Compound & Case & Method & Remark & Result \\
\hline
isolated neutral H–La atom pair & head-on approach along the lowest potential curve found, at the stated c.m. energy & scalar-relativistic LDA & not checked against measurements & minimum internuclear distance at a collision energy of 1 eV 1.307 Å; minimum internuclear distance at a collision energy of 3 eV 1.215 Å; minimum internuclear distance at a collision energy of 10 eV 1.033 Å; minimum internuclear distance at a collision energy of 30 eV 0.817 Å; minimum internuclear distance at a collision energy of 100 eV 0.571 Å; minimum internuclear distance at a collision energy of 300 eV 0.372 Å \\
isolated neutral B–Kr atom pair & head-on approach along the lowest potential curve found, at the stated c.m. energy & scalar-relativistic ωB97M-V & not checked against measurements & minimum internuclear distance at a collision energy of 1 eV 2.067 Å; minimum internuclear distance at a collision energy of 3 eV 1.700 Å; minimum internuclear distance at a collision energy of 10 eV 1.359 Å; minimum internuclear distance at a collision energy of 30 eV 1.093 Å; minimum internuclear distance at a collision energy of 100 eV 0.811 Å; minimum internuclear distance at a collision energy of 300 eV 0.565 Å \\
isolated neutral Cu–Mo atom pair & head-on approach along the lowest potential curve found, at the stated c.m. energy & scalar-relativistic MP2 & not checked against measurements & minimum internuclear distance at a collision energy of 1 eV 1.882 Å; minimum internuclear distance at a collision energy of 300 eV 0.813 Å; minimum internuclear distance at a collision energy of 1000 eV 0.606 Å; minimum internuclear distance at a collision energy of 3000 eV 0.4285 Å \\
isolated neutral Li–Bi atom pair & head-on approach along the lowest potential curve found, at the stated c.m. energy & scalar-relativistic CCSD(T) & not checked against measurements; lacks spin-orbit coupling, which matters here & minimum internuclear distance at a collision energy of 1 eV 1.906 Å; minimum internuclear distance at a collision energy of 3 eV 1.716 Å; minimum internuclear distance at a collision energy of 10 eV 1.385 Å; minimum internuclear distance at a collision energy of 30 eV 1.089 Å; minimum internuclear distance at a collision energy of 100 eV 0.807 Å \\